Simulation summary

Task: estimate the DFT-PBE result for CoMn [Pm-3m, No. 221] (remark: doubtful).
Answer: mean Fermi velocity 3.007 10⁵ m/s

Q: What does DFT-PBE give for LaPb2 [P6/mmm, No. 191] (remark: doubtful)?
A: The mean Fermi velocity is 4.826 10⁵ m/s.

Task: estimate the DFT (LDA) result for HfCrN2 [P-6m2, No. 187] (remark: doubtful).
Answer: mean Fermi velocity 2.825 10⁵ m/s

Task: estimate the DFT-PBEsol result for In3Au [Fm-3m, No. 225] (lattice fixed to that of In3Ga) (remark: doubtful).
Answer: mean Fermi velocity 10.96 10⁵ m/s

Task: estimate the DFT-PBEsol result for NiCu [P-6m2, No. 187].
Answer: mean Fermi velocity 3.442 10⁵ m/s and energy relative to the CuPt type structure 15.26 meV/atom

Task: estimate the DFT-r2SCAN result for WRe2 [Fmmm, No. 69] (remark: doubtful).
Answer: mean Fermi velocity 6.843 10⁵ m/s

Task: estimate the DFT (LDA) result for CoZnO2 [P3m1, No. 156] (-3% biaxial strain in (0001), no Poisson relaxation) (remark: not the ground state).
Answer: mean Fermi velocity 2.110 10⁵ m/s, spin polarisation near the Fermi level -16.69 %, largest spin moment on one atom 1.803 μB, energy relative to the unstrained cell 21.43 meV/atom and mean in-plane stress, positive in tension -11.18 GPa

Q: What does DFT-PBE give for AgInOTe [P3m1, No. 156] (lattice fixed to that of AgInOSe) (remark: doubtful)?
A: The mean Fermi velocity is 4.698 10⁵ m/s.